Simulation summary

Compound; Space group; Functional; Electronic permittivity; Ionic permittivity; Refractive index; Birefringence; Reflectance below the gap; Electronic polarisability [Å³ per formula unit]; measured
Cs₂CuCl₄; Pnma; r2SCAN+rVV10 and HSE06; 2.80; 3.38; 1.67; 0.051; 0.063; 19.8; refractive index = 1.648 (at 589 nm, middle principal value)